Crystal; Case; Functional; Remark; 0/-1 CTL referenced to the 4H-SiC VBM [eV]
Si3≡C• dangling bond near the SiO2/4H-SiC(1-100) interface; 0.4 Å deep in the 4H-SiC, measured from interface 1; HISS; "one site in one model; the same calculation in HSE06 failed its lab check"; 2.25